With SCAN+rVV10, we obtain for In2AlPAs2 (I-4m2) (remark: doubtful: it includes the strain energy of another functional's geometry) a formation enthalpy of -0.4 eV/atom.

With DFT (r2SCAN), we obtain for InGa3N2As2 (P3m1) a formation enthalpy of -0.1 eV/atom.

Calculations on Ir$_{2}$Co$_{8}$NiPt (C2) with BEEF-vdW (remark: doubtful: it includes the strain energy of another functional's geometry) yield a formation enthalpy of 0.1 eV/atom.

With PBEsol+D3(BJ), we obtain for a Se substitutional on As (site 2 of 5) in InAl$_{5}$As$_{5}$Sb (Pm) (sublattice concentration 1/20) a theoretical widest gap in the density of states around E$_{F}$ of 0.825 eV and a theoretical energy gap between occupied and unoccupied states of 0.000 eV.

With DFT (PBEsol), we obtain for In$_{2}$AlPSb$_{2}$ (Pm) a power reflection coefficient at 589 nm of 41.97 %, an optical constant n at 589 nm of 4.265, an optical constant k at λ = 589 nm of 1.296, an optical constant n at 193 nm of 0.812 and an optical constant k at λ = 193 nm of 2.176.

With hybrid DFT (HSE06), we obtain for neutral U on the Mn site in Ba$_{2}$UMnO$_{6}$ (Fm-3m) (40-atom supercell, elemental reference states) (remark: doubtful: it includes the strain energy of another functional's geometry) a ΔE$_{f}$ of -6.1 eV.

Calculations on the (010) surface of TiV6Mo5 (Cmmm) (12.9 Å film) with vdW-DF3-opt2 yield an electronic density of states near the Fermi level (within about 0.2 eV) of 1.153 states/eV per atom.

With DFT (PBEsol), we obtain for the (100) surface of DyNiSb2 (P4/nmm) (4.3 Å film) a vacuum work function of 4.1 eV.

Calculations on neutral P on the Nb site in ZrNb$_{2}$P (Cmcm) (simulation box of 24 atoms) with DFT (r2SCAN) yield an average outward movement of the atoms coordinating the defect site of -0.032 Å and a maximum displacement of a host atom from its unrelaxed position of 0.274 Å.

Calculations on a neutral Rh vacancy in LaScRhSi$_{2}$ (I-4m2) (25-atom supercell, elemental reference states) with r2SCAN+rVV10 yield a ΔE$_{f}$ of 2.7 eV.

Calculations on Ta$_{8}$Nb$_{2}$MoW (I4/mmm) with PET-MAD-S 1.6 (machine-learned potential) yield an average volume per atom of 18 Å3/atom.

Calculations on a S substitutional on N (5-fold site) in Mg$_{3}$N$_{2}$ (trimagnesium dinitride) (P6$_{3}$/mmc) (sublattice concentration 1/28) with PET-OMat-S+D3(BJ) (machine-learned potential) yield a substitution energy of 0.6 eV.